DFT results

[rVV10] GeRhTe3 [R-3] (remark: doubtful: it relaxed to a cell whose proportions differ from the given one's by over 8%): lowest optical phonon at the zone centre (negative if imaginary) = 39.73 cm⁻¹
[LDA] MnCuSrTe3 [P21/m]: magnetic moment = 0.69 μB per atom
[HSE06] ZnNiRhV [P4mm]: calculated band gap = 0.00 eV
[HSE03] Sr4MgZn3 [Pmm2], Hf substituting for Sr (next to 2 Mg and 5 Zn), 1 in 16: density of states within about 0.4 eV of the Fermi level = 0.779 states/eV per atom
[HISS+SOC] InZnCsP2(110) surface [C2/m], 11.9 Å film: calculated band gap = 1.62 eV
[optB88-vdW] delafossite AgScO2(11-20) surface, 9.6 Å film: surface energy = 1.27 J/m²
[GGA-PBEsol] Pt3SeTe5 [P31m]: density of states within about 0.2 eV of the Fermi level = 0.380 states/eV per atom, shear modulus (Hill average) = 37.12 GPa, Young's modulus (Hill average) = 93.25 GPa, elastic constant C11 = 162.0 GPa, elastic constant C12 = 56.12 GPa, elastic constant C13 = 38.72 GPa
[r²SCAN] NiFeTi4 [Cmmm]: calculated band gap = 0.00 eV
[LDA] NiScGe(010) surface [Pnma], 6.1 Å film: work function = 4.19 eV
[r2SCAN+D3(BJ)] AlIn2ScN4 [I-4] (remark: doubtful): hole mass (harmonic mean over directions) = 3.761 m_e
[r2SCAN+D3(BJ)] Co2AsTe2 [P63/mmc], nanosheet, 1 layer: formation energy = -0.12 eV per atom
[HSE06] PdLaMgSi2 [I-4m2], As_Si, 1 in 10: density of states within about 0.4 eV of the Fermi level = 0.194 states/eV per atom